1. amorphous GeSe, reaction Ge-Ge + H2O → Ge-OH + H-Ge of one molecule with one Ge-Ge bond, lowest found in a search over such bonds: rev-vdW-DF2 on r2SCAN+rVV10 geometries (remark: the same calculation in r2SCAN+rVV10 missed its lab check on reaction energies; a learned potential made the glass) E(product) − E(empty glass) − E(free molecule) 0.14 eV
2. NiSi(010) surface step CH$_{3}$C(O)CHC(CH$_{2}$)O(ad) → CH$_{3}$CCHC(CH$_{2}$)O(ad) + O(ad) (Ni/Si-terminated, cell edges b < a < c): rev-vdW-DF2 (remark: not checked against measurements) surface reaction energy ΔE, each adsorbate in its own cell -0.72 eV